DFT results

ZrS2 (zirconium disulfide) in P63mc, hexagonal, uniaxially strained by +2% along [11-20] | HISS | theoretical minimum direct band gap: 2.856 eV
CdAg2SiS2Te2 in Fmm2, orthorhombic | DFT-r2SCAN | maximum zone-centre phonon frequency ω_max of the modelled cell: 455.9 cm-1
CdMg4S4Se in I-4m2 | SevenNet-0 (machine-learned potential) | formation energy from the elements: -1.22 eV atom⁻¹
BeHgZn2S4 in R3m, -0.75% uniaxial strain along [1-100] | DFT-PBEsol (remark: doubtful) | one-third of the trace of the high-frequency dielectric tensor: 6.832 | zero-frequency electronic refractive index (directional average): 2.614